First-principles data

[r2SCAN meta-GGA] hexagonal YZnGa [P63mc], Al atom occupying a Zn lattice site (AlZn), on 1 of 8 sublattice sites: electronic density of states near the Fermi level (within about 0.4 eV) = 0.294 states/eV per atom
[r2SCAN meta-GGA] LN-type ZnSnO3, Zr atom occupying a Sn lattice site (ZrSn), on 1 of 8 sublattice sites: substitution energy = -5.3 eV
[WC] SrRhBi [P21/m], (100) surface, 10.9 Å film: electronic density of states near the Fermi level (within about 0.2 eV) = 0.470 states/eV per atom
[HSE06 hybrid DFT] Tl2ZrBr6, (001)-oriented slab, about 12 Å thick, orientation given in the ordered crystal's axes, with iodine in place of the outermost bromine: theoretical direct gap E_g,dir = 3.306 eV